DFT results

NdAl₃C₃ (neodymium aluminum carbide) (space group R3m, no. 160) was studied in r²SCAN+rVV10, where its volumetric mass density equals 4.71 g/cm3.
CaTiTeO₆ (space group Pc, no. 7) was studied in r2SCAN meta-GGA, where its volumetric mass density equals 4.77 g/cm3, its energy relative to competing phases equals 105 meV/atom and its energy of cohesion equals 5.24 eV atom⁻¹.